Computed values

Crystal; Symmetry; Functional; Result
AgIn5S8; C2; r2SCAN+rVV10; band centre from the valence band top (filled shells, S 3p) -2.80 eV
Tl2KSbBr6; #146; r2SCAN+rVV10; "band centre from the valence band top (filled shells, Sb 5s) -7.37 eV; electrons per atom (filled shells, Sb 5p) 2.1; electrons per atom (filled shells, Br 4p) 5.4; band centre from the valence band top (filled shells, Br 4p) -1.76 eV"
RbAuNpS3 (rubidium gold neptunium sulfide); #63; r2SCAN+rVV10; "band centre from the valence band top (filled shells, Np 5f) -0.78 eV; electrons per atom (filled shells, S 3p) 4.6; band centre from the valence band top (filled shells, S 3p) -2.63 eV"
Al2Cu2SeS3; #5; r2SCAN; band centre from the valence band top (filled shells, S 3p) -4.33 eV
SiH4Te; #38; r2SCAN+rVV10; band centre from the valence band top (filled shells, Te 5p) -1.66 eV
PaRbTe2Cl; #11; r2SCAN+rVV10; "band centre from the valence band top (filled shells, Te 5s) -10.64 eV; electrons per atom (filled shells, Te 5p) 4.5; band centre from the valence band top (filled shells, Te 5p) -2.23 eV; electrons per atom (filled shells, Cl 3p) 5.4; band centre from the valence band top (filled shells, Cl 3p) -4.36 eV"
AgInTiS3; Cmcm; r2SCAN; "band centre from the valence band top (filled shells, Ti 3d) -3.37 eV; electrons per atom (filled shells, S 3p) 4.7; band centre from the valence band top (filled shells, S 3p) -3.36 eV"
CsGdMgS3 (cesium gadolinium magnesium sulfide); #63; r2SCAN+rVV10; band centre from the valence band top (filled shells, S 3p) -1.38 eV
SnZnCu2Te2Se2; #5; r2SCAN+rVV10; band centre from the valence band top (filled shells, Se 4p) -3.88 eV
Ca2YbSb2 (calcium ytterbium antimonide); #164; r2SCAN+rVV10; band centre from the valence band top (filled shells, Sb 5p) -2.60 eV
BiCu5S4 (bismuth copper sulfide); #59; r2SCAN; band centre from the valence band top (filled shells, S 3p) -4.36 eV
AuInZrTe3 (gold indium zirconium telluride); #11; r2SCAN+rVV10; "band centre from the valence band top (filled shells, Zr 4d) -3.18 eV; electrons per atom (filled shells, Te 5s) 1.8; band centre from the valence band top (filled shells, Te 5s) -11.87 eV; electrons per atom (filled shells, Te 5p) 4.4; band centre from the valence band top (filled shells, Te 5p) -3.33 eV"
Cs2PaCl6 (cesium protactinium chloride); #164; r2SCAN+rVV10; band centre from the valence band top (filled shells, Cl 3p) -4.09 eV
tetragonal Pb2CsCl5; #140; r2SCAN+rVV10; band centre from the valence band top (filled shells, Cl 3p) -1.42 eV
RbHgScCl6 (rubidium mercury scandium chloride); #163; r2SCAN+rVV10; band centre from the valence band top (filled shells, Cl 3p) -1.52 eV
TlCu2Br2Cl; Cmcm; r2SCAN+rVV10; "band centre from the valence band top (filled shells, Br 4p) -3.43 eV; electrons per atom (filled shells, Cl 3p) 5.5; band centre from the valence band top (filled shells, Cl 3p) -4.61 eV"
ZnGa2Br8 (zinc gallium bromide); #12; r2SCAN+rVV10; band centre from the valence band top (filled shells, Br 4p) -1.53 eV
CaCsAsI6; #149; r2SCAN+rVV10; band centre from the valence band top (filled shells, I 5p) -0.97 eV
Rb3GaBi2 intermetallic; #72; r2SCAN+rVV10; "band centre from the valence band top (filled shells, Bi 6s) -9.97 eV; electrons per atom (filled shells, Bi 6p) 4.1; band centre from the valence band top (filled shells, Bi 6p) -1.11 eV"
Cs2TlGaCl6 (cesium thallium gallium chloride); #225; r2SCAN+rVV10; "band centre from the valence band top (filled shells, Ga 4s) -7.95 eV; electrons per atom (filled shells, Ga 4p) 1.6; electrons per atom (filled shells, Cl 3p) 5.5; band centre from the valence band top (filled shells, Cl 3p) -2.12 eV"
Ga2CrS4 (gallium chromium sulfide); #2; r2SCAN+rVV10; band centre from the valence band top (filled shells, S 3p) -4.81 eV
PaIBr6; #12; r2SCAN+rVV10; band centre from the valence band top (filled shells, Br 4p) -1.70 eV
PuCsBr2Cl6; #2; r2SCAN+U; "band centre from the valence band top (filled shells, Br 4p) -1.77 eV; electrons per atom (filled shells, Cl 3p) 5.3; band centre from the valence band top (filled shells, Cl 3p) -1.81 eV"
Tl2TeAt4; #139; r2SCAN+rVV10; "band centre from the valence band top (filled shells, Te 5p) -2.51 eV; electrons per atom (filled shells, At 6p) 5.1; band centre from the valence band top (filled shells, At 6p) -2.00 eV"
MnSb2S4; C2/m; r2SCAN+rVV10; band centre from the valence band top (filled shells, S 3p) -3.31 eV
Sr3Sn2As4 (strontium tin arsenide); #15; r2SCAN+rVV10; band centre from the valence band top (filled shells, As 4p) -1.91 eV
HgNpGeI6; P312; r2SCAN+rVV10; "band centre from the valence band top (filled shells, Ge 4s) -7.14 eV; electrons per atom (filled shells, Ge 4p) 1.9; electrons per atom (filled shells, I 5p) 5.1; band centre from the valence band top (filled shells, I 5p) -2.61 eV"
MgCu2SiSe2S2; #42; r2SCAN; band centre from the valence band top (filled shells, S 3p) -4.24 eV
Gd7RuI12; R-3; r2SCAN+rVV10; band centre from the valence band top (filled shells, I 5p) -4.42 eV
Sb3TeAt7; #156; r2SCAN+rVV10; "band centre from the valence band top (filled shells, Te 5p) -2.11 eV; electrons per atom (filled shells, At 6p) 5.1; band centre from the valence band top (filled shells, At 6p) -1.83 eV"
K2Ba2US6 (potassium barium uranium sulfide); #12; r2SCAN+rVV10; "band centre from the valence band top (filled shells, U 5f) -0.98 eV; electrons per atom (filled shells, S 3p) 4.9; band centre from the valence band top (filled shells, S 3p) -1.32 eV"
Rb2AcSbTe4; P2/m; r2SCAN+rVV10; "band centre from the valence band top (filled shells, Sb 5s) -8.07 eV; electrons per atom (filled shells, Sb 5p) 2.5; electrons per atom (filled shells, Te 5s) 1.8; band centre from the valence band top (filled shells, Te 5s) -9.80 eV; electrons per atom (filled shells, Te 5p) 4.7; band centre from the valence band top (filled shells, Te 5p) -1.22 eV"